Computed values

HSE06 on r2SCAN geometries gives an O atom (bonded to 2 In, 1 Ga and 1 Zn; 3.23 Å from the defect) at interstitial H (charge -1; as a hydroxyl; nearest metals Ga at 2.2 Å, Ga at 2.7 Å, Ga at 2.7 Å, Ga at 2.8 Å and In at 3.0 Å) in amorphous In-Ga-Zn oxide (In:Ga:Zn = 1:4:1) (remark: such values missed their lab check; a learned potential made the glass; metals trap two of the electrons, and in HSE06 such forms are almost never as stable as charge +1; includes a lasting rearrangement of the glass) a ¹⁷O quadrupole coupling constant (C_Q) of -3.07 MHz.

PBE0-D3(BJ)/SMD//B3LYP-D4 with no outer waters predicts that the aqueous conversion of [Sb(H3SiO4)2(OH)(H2O)] (seesaw, singlet, ligand bound by 2 O, protonated at O ×6) to [Sb(H3SiO4)2(OH)] (trigonal pyramidal, singlet, ligand bound by 2 O, protonated at O ×6) (balanced by liquid water; ligand, in any protonation state: silicate) (remark: not checked against measurements) has a ΔG°(25 °C) of -4.1 kJ/mol.

HSE06 hybrid DFT predicts that the Ge$_{\mathrm{Y}}$–Si$_{\mathrm{Y}}$ center in bixbyite O$_3$Y$_2$ (charge +1, spin 1/2, on the Y site with 6 O at a mean 2.28 Å and the Y site with 6 O at a mean 2.28 Å, about C1 symmetry, nucleus: O with 1 Ge at 1.89 Å and 3 Y at 2.37 to 2.47 Å, 1.89 Å from the atom with the most spin) (remark: this charge is never the stable one) has a ¹⁷O A-tensor eigenvalue of smallest magnitude of -46.9 MHz, an intermediate-magnitude principal value of the ¹⁷O hyperfine tensor of -47.0 MHz, a ¹⁷O principal hyperfine coupling constant (largest in magnitude) of -97.7 MHz and a core spin-polarisation contribution to A$_{iso}$(¹⁷O) of 13.2 MHz.

r2SCAN meta-GGA predicts that an O atom (bonded to 1 In and 2 Ga at 1.84 to 2.15 Å) (the higher in coupling of 2 such) in amorphous In-Ga oxide (In:Ga = 1:2) (defect-free, quenched sample 7) (remark: such values missed their lab check; a learned potential made the glass) has a ¹⁷O quadrupole coupling constant (C_Q) of 6.00 MHz and an asymmetry η$_Q$ of the quadrupole coupling tensor of 0.54.

r2SCAN-D4/SMD//B3LYP-D4 gives Si-O scission in Si(C$_6$H$_5$)(OH)$_2$-OSiH$_3$ by H$_3$O⁺-mediated hydrolysis in water, modelling a low-k film or a silane-derived monolayer (3 additional explicit water molecules, 1 M etchant, associative mechanism) (remark: this method missed its lab check; probably too high, as the hydronium must stay beside the bond) a Gibbs energy of activation at 25 °C taken as the largest increase from the reactants or any preceding minimum of 77.0 kJ/mol and a log10 of the Eyring rate constant per bond (s⁻¹) at 25 °C and 1 M etchant of -0.7.

HISS predicts that the P$_{\mathrm{N}}$–F$_{\mathrm{i}}$ center in GaN (total magnetic moment 0 μB for q = +3 and 1 μB for q = +2, metastable configuration at q = +3) (remark: it has rearranged away from the named sites; one charge is never the lowest (negative U); this method missed its lab check) has a (3+/2+) thermodynamic transition level above the valence band edge of 0.41 eV and a (3+/2+) thermodynamic transition level below the conduction band edge of 3.65 eV.

DD-PBE0 on HSE06 geometries gives the B$_{\mathrm{N}}$ defect in c-BN (charge 0, spin 1, about Cs symmetry, nucleus: B with 3 N at 1.53 to 1.55 Å and 1 B at 1.73 Å, 1.73 Å from the atom with the most spin, mean of 2 alike) (remark: the ground state is unsure) a ¹¹B isotropic HFCC of 47.5 MHz, an axial part b of the boron-11 hyperfine tensor (where A∥ = a + 2b) of 13.6 MHz, a ¹¹B quadrupolar coupling constant C$_Q$ of 0.40 MHz and a spin-up minus spin-down electron count in the atom's Voronoi cell of 0.263 electrons.

HSE06 ΔSCF on r2SCAN+rVV10 geometries gives a Cl atom (bonded to 2 Zr of the surface) of reacted SiH3Cl (split into SiH3 (on O) and Cl (on Zr)) on clean (-111) face of ZrO$_2$ in the monoclinic phase (areal coverage of 0.75 per square nanometer) (remark: not checked against measurements; other products may be lower) a Cl 2p3/2 binding energy shift relative to Cl bonded to Si in gas-phase SiH$_3$Cl of -2.98 eV.

RPBE//rev-vdW-DF2 gives Sc(acac)3 adsorbed on Al/Sc-terminated Al3Sc(111) precovered with 2.5 CH3CH(CH2)CH3 per nm² (2.03 nm² cell, acac: acetylacetonate) (remark: the same calculation in rev-vdW-DF2 missed its lab check on clean surfaces) a binding energy to the surface (negative if bound) of 2.77 eV and a shift in adsorption energy vs. the clean surface (positive if weaker) of 2.06 eV.

r2SCAN molecular dynamics gives the recoil ejection of HfCl from the surface of chlorinated monoclinic HfO2(-111), with 2.3 terminal Cl and 6.9 bridging Cl per nm² (kick along the outward normal to the group HfCl as a whole with ligands that it shared with its neighbours, which has 4 Hf-O, 2 Hf-Cl and 2 Cl-Hf bonds to the surface and whose Hf lies 2.16 Å below the highest atom, 1.31 nm² cell at 0 K, one trajectory after a recoil of 22.87 eV, the departing fragment being the kicked atoms with any ligands that hung on them, less any that have broken away) (remark: may be off, as the trajectory didn't conserve energy well) a fragment magnetic moment from atomic-sphere integration, t = 113.14 fs of 0.00 μ_B, a fragment magnetic moment from atomic-sphere integration, t = 149.85 fs of 0.00 μ_B, a fragment magnetic moment from atomic-sphere integration, t = 191.74 fs of 0.00 μ_B, a fragment magnetic moment from atomic-sphere integration, t = 234.13 fs of 0.00 μ_B, a fragment magnetic moment from atomic-sphere integration, t = 273.16 fs of 0.00 μ_B and a fragment magnetic moment from atomic-sphere integration, t = 316.35 fs of 0.00 μ_B.

rev-vdW-DF2 gives MoO2Br2 adsorbed on Mo(110) precovered with 10.7 NH per nm² (1.12 nm² cell) (remark: the layer rearranges into a higher form than its reference, and a lower one may exist) a shortest Mo(adsorbate)–Mo(surface) bond length of 2.63 Å.

HSE06 hybrid DFT gives the La$_{\mathrm{Al}}$ defect in corundum (Al$_2$O$_3$) (most stable configuration of each charge state) (remark: the supercell may bias an open shell's anisotropy; not checked against measurements) a min eig(P$_{ij}$), elastic dipole tensor, q = +2, E$_F$ − E$_{VBM}$ = 0 (positive for expansion) of 25.9 eV, an intermediate principal component of the defect elastic dipole in charge state +2, Fermi energy at the valence-band maximum, positive for a defect that expands the host of 31.4 eV and a highest principal component of the elastic dipole tensor, P$_{max}$ (charge state +2, Fermi level at the valence band maximum, positive for expansion of the host) of 38.9 eV.

r2SCAN on HSE06 geometries predicts that the Ir$_{\mathrm{Al}}$ defect in AlN (charge 0, spin 1, about C3v symmetry, nucleus: N with 3 Al at 1.90 Å and 1 Ir at 2.06 Å, 2.06 Å from the atom with the most spin) has a ¹⁴N quadrupole coupling constant e²qQ/h of 3.20 MHz and a spin-up minus spin-down electron count in the atom's Voronoi cell of 0.035 electrons.

G0W0 from r2SCAN + r2SCAN+rVV10 relaxation energies gives the C$_{\mathrm{Se}}$ defect in rhombohedral Bi$_2$Se$_3$ (R-3m) (substitutional on Wyckoff letter c (multiplicity 6), bismuth coordination number 3, mean neighbour distance 2.85 Å) (remark: spin-orbit coupling matters here, and is left out; a charge may not be stable; not converged with the cell's size; not checked against measurements) a (1−/2−) thermodynamic transition level above the valence band edge of 0.58 eV.

r2SCAN meta-GGA gives an O atom (bonded to 2 In and 1 Ga; to 3 In and 1 Ga without the defect; 2.52 Å from the defect) at interstitial H (charge -1; as a hydroxyl; nearest metals In at 2.4 Å, In at 2.5 Å, In at 2.5 Å, In at 2.6 Å and Ga at 3.0 Å) in amorphous In-Ga-O with In:Ga = 2:1 (remark: such values missed their lab check; a learned potential made the glass; metals trap two of the electrons, and in HSE06 such forms are almost never as stable as charge +1; includes a lasting rearrangement of the glass; the sign means little, as η is near 1) a ¹⁷O quadrupole coupling constant (C_Q) of -4.23 MHz and an asymmetry η$_Q$ of the quadrupole coupling tensor of 1.

r2SCAN+rVV10 gives the band of the bend of CH bonded to two C and Ru (mixed with the C-C stretch of CH bonded to two C and Ru; the 4th highest in wavenumber of 6 such; 2 modes per cell) at the reacting site after the step O-H* + RuCpEt(CO)2 → O-Ru(C5H5)(CO)2* + C2H6 on α-cristobalite SiO2(101) with 4.9 single silanols per nm² (1.6 nm² cell) (remark: such values missed their lab check in r2SCAN+rVV10; the product may have lower forms) a minimum harmonic wavenumber among the band's modes of 1016 cm^-1 and a position of the band's highest-lying mode in the harmonic approximation of 1030 cm^-1.